Calculated properties

| formula | symmetry | method | result |
|---|---|---|---|
| MgSnTeO6 | P-31c | DFT-r2SCAN | per-atom electron population of the occupied Te(5p) states 1.2; mean energy of the filled tellurium 5p states measured from the valence band edge -5.15 eV; per-atom electron population of the occupied O(2p) states 5.1; mean energy of the filled oxygen 2p states measured from the valence band edge -2.33 eV |
| RbMgGaF$_{6}$ | Imma | DFT-r2SCAN | per-atom electron population of the occupied F(2p) states 5.7; mean energy of the filled fluorine 2p states measured from the valence band edge -1.65 eV |